Simulation summary

Task: estimate the rev-vdW-DF2 result for WO2F2(ads) → WOF2(ads) + O(ads) on Si-terminated tetragonal WSi2(112).
Answer: d(W–O) at the transition state for the bond being cleaved 2.92 angstrom, magnitude of the TS imaginary frequency with the slab atoms held fixed 36 cm^-1, net Bader charge of the adsorbate at the transition state -2.46 e and E_ZPE(TS) − E_ZPE(IS) -0.02 eV

Q: What does rev-vdW-DF2 give for the reaction WO(Cp)* → W(Cp)* + O* on W(110) (remark: the barrier may be too low, as DFT didn't follow the whole path)?
A: The d(W–O) at the transition state for the bond being cleaved is 3.01 angstrom, the magnitude of the TS imaginary frequency with the slab atoms held fixed is 14 cm^-1, the net Bader charge of the adsorbate at the transition state is -0.96 e and the E_ZPE(TS) − E_ZPE(IS) is 0.00 eV.